DFT results

Formula  System  Theory  Remark  IR intensity per cell with the field normal to the surface [km/mol]
α-cristobalite SiO2(101) with 4.9 single silanols per nm²  band of the Mo-O stretch of O bonded to Mo and Si (mixed with the Si-O stretch of O bonded to Mo and Si; one mode per cell) at the reacting site after the step O-MoCl4* + H2O + H2O → O-MoCl3(OH)* + HCl + H2O (earlier: MoCl5 binds at O-H and loses Cl as HCl), 1.6 nm² cell  r²SCAN+rVV10  not checked against measurements; the product may have lower forms  380